Calculated properties

According to ωB97X-D3(BJ), the TS for the homogeneous vapor-phase exchange of ligands that converts MoO₂Br₂ and BCl₃ into MoO₂BrCl and BBrCl₂ (spin multiplicity 1, reaction step 2/2) has a r_Mo–Br (bond cleaved in the reaction) of 2.86 Å, a Mo–Br Mayer BO (bond cleaved in the reaction) of 0.40, a r_B–Cl (bond cleaved in the reaction) of 2.31 Å, a B–Cl Mayer BO (bond cleaved in the reaction) of 0.42, a Mo–Cl separation for the bond created by the reaction of 2.36 Å and a Mayer bond order (MBO) of the Mo–Cl bond created during the reaction of 0.78. According to ωB97X-D3(BJ), the gas-phase reaction MoO2Br2 + cyclo[NHSiH2NHSiH2] → MoO2(cyclo[NSiH2NHSiH2])Br + HBr (second reactant: a molecular model of a silazane ring of two Si; surface modeled: silicon nitride) has a d(Mo-Br) for the reacting bond of reactant 1 of 2.38 Å, a Mayer bond order (MBO) of the reactive Mo–Br bond in the first reactant of 1.03 and a Hirshfeld partial charge on the Mo atom of the first reactant of 0.83 e. At the ωB97X-D3(BJ) level, the exchange reaction MoO₂Br₂(g) + SiH₃N(CH₃)₂(g) → MoO₂(N(CH₃)₂)Br(g) + SiH₃Br(g) shows a d(Mo-Br) for the reacting bond of reactant 1 of 2.38 Å, a Mayer bond order (MBO) of the reactive Mo–Br bond in the first reactant of 1.03, a Hirshfeld partial charge on the Mo atom of the first reactant of 0.83 e, a length of the silicon–nitrogen bond that reacts in the second reactant of 1.72 Å, a Mayer bond index for the Si-N bond that reacts in the second reactant of 1.11 and a charge on the silicon centre in the second reactant by Hirshfeld partitioning of 0.34 e. At the ωB97X-D3(BJ) level, gaseous MoBr(CO) (name: bromo(carbonyl)molybdenum) shows a distance between Mo and Br of 2.456 Å, a distance between Mo and C of 2.107 Å and an angle between the Mo–Br and Mo–C bonds of 180 degrees. According to ωB97X-D3(BJ), the reactant complex of the gas-phase ligand exchange MoO2Br2 + Zn(C2H5)2 → MoO2(C2H5)Br + Zn(C2H5)Br (singlet) has a r_Mo–Br (bond cleaved in the reaction) of 2.38 Å, a Mo–Br Mayer BO (bond cleaved in the reaction) of 1.07, a r_Zn–C (bond cleaved in the reaction) of 1.96 Å, a Zn–C Mayer BO (bond cleaved in the reaction) of 0.96, a Mo–C separation for the bond created by the reaction of 3.74 Å and a Mayer bond order (MBO) of the Mo–C bond created during the reaction of 0.00. At the ωB97X-D3(BJ) level, the transition state of the gas-phase protolysis MoO2Br2 + (CH3)3CNH2 → MoO2((CH3)3CNH)Br + HBr (singlet reaction channel) shows a d(Mo–Br) of the breaking bond of 3.58 Å, a Mayer bond order for the Mo-Br bond being cleaved of 0.16, a d(H–N) of the breaking bond of 1.37 Å, a Mayer bond order for the H-N bond being cleaved of 0.28, a Mo-N distance (forming bond) of 2.01 Å and a Mayer bond order of the forming Mo-N bond of 0.79. At the ωB97X-D3(BJ) level, the initial complex of MoBr₄ with Si₂H₆ on the gas-phase ligand-exchange pathway to MoHBr₃ + SiH₃SiH₂Br (multiplicity = 3) shows a r_Mo–Br (bond cleaved in the reaction) of 2.39 Å, a Mo–Br Mayer BO (bond cleaved in the reaction) of 1.10, a r_Si–H (bond cleaved in the reaction) of 1.51 Å, a Si–H Mayer BO (bond cleaved in the reaction) of 0.66, a Mo–H separation for the bond created by the reaction of 1.96 Å and a Mayer bond order (MBO) of the Mo–H bond created during the reaction of 0.25. According to ωB97X-D3(BJ), the gas-phase reaction MoO2Br2 + SiH(NH2)3 → MoH(O)2Br + SiBr(NH2)3 (second reactant: a molecular model of a hydride on nitride; surface modeled: silicon nitride) has a d(Mo-Br) for the reacting bond of reactant 1 of 2.38 Å, a Mayer bond order (MBO) of the reactive Mo–Br bond in the first reactant of 1.03, a Hirshfeld partial charge on the Mo atom of the first reactant of 0.83 e, a length of the silicon–hydrogen bond that reacts in the second reactant of 1.49 Å, a Mayer bond index for the Si-H bond that reacts in the second reactant of 0.95 and a charge on the silicon centre in the second reactant by Hirshfeld partitioning of 0.42 e. According to ωB97X-D3(BJ), the reactant complex of the gas-phase protolysis MoO2Br2 + (CH3)3CNH2 → MoO2((CH3)3CNH)Br + HBr (spin singlet) has a r_Mo–Br (bond cleaved in the reaction) of 2.51 Å, a Mo–Br Mayer BO (bond cleaved in the reaction) of 0.90, a r_H–N (bond cleaved in the reaction) of 1.02 Å, a H–N Mayer BO (bond cleaved in the reaction) of 0.95, a Mo–N separation for the bond created by the reaction of 2.28 Å and a Mayer bond order (MBO) of the Mo–N bond created during the reaction of 0.45. According to ωB97X-D3(BJ), the reactant complex (RC) of the protolysis MoO₂Br₂(g) + N₂H₄(g) → MoO₂(NH₂NH)Br(g) + HBr(g) (spin singlet) has a r_Mo–Br (bond cleaved in the reaction) of 2.49 Å, a Mo–Br Mayer BO (bond cleaved in the reaction) of 0.92, a r_H–N (bond cleaved in the reaction) of 1.02 Å, a H–N Mayer BO (bond cleaved in the reaction) of 0.95, a Mo–N separation for the bond created by the reaction of 2.26 Å and a Mayer bond order (MBO) of the Mo–N bond created during the reaction of 0.53. At the ωB97X-D3(BJ) level, the transition state of the gas-phase silylation MoBr4 + SiH4 → Mo(SiH3)Br3 + HBr (triplet path) shows a d(Mo–Br) of the breaking bond of 2.66 Å, a Mayer bond order for the Mo-Br bond being cleaved of 0.67, a d(H–Si) of the breaking bond of 1.93 Å, a Mayer bond order for the H-Si bond being cleaved of 0.20, a Mo-Si distance (forming bond) of 2.60 Å and a Mayer bond order of the forming Mo-Si bond of 0.80. According to ωB97X-D3(BJ), an intermediate complex in the ligand exchange MoO₂Br₂ + BCl₃ → MoO₂BrCl + BBrCl₂ in the gas phase (S = 0, new bonds formed and old bonds not yet broken) has a r_Mo–Br (bond cleaved in the reaction) of 2.57 Å, a Mo–Br Mayer BO (bond cleaved in the reaction) of 0.69, a r_B–Cl (bond cleaved in the reaction) of 1.91 Å, a B–Cl Mayer BO (bond cleaved in the reaction) of 0.85, a Mo–Cl separation for the bond created by the reaction of 2.57 Å and a Mayer bond order (MBO) of the Mo–Cl bond created during the reaction of 0.53.